First-principles data

bilayer of α-In2Se3-type In2S3 (fourfold side up) on α-In2Se3-type In2S3 (fourfold side down) in AbBcA AcBbA stacking, compressive normal stress of 2 GPa across the layers, letters run bottom to top, capital letters denote anions; optB86b-vdW (remark: not checked against measurements; a layer's own planes slip at some shifts, so it may keep its form only by symmetry); energy (enthalpy) relative to AbBcA BaCcB stacking: 225.88 meV per unit cell; interlayer distance between facing atomic planes: 3.376 Å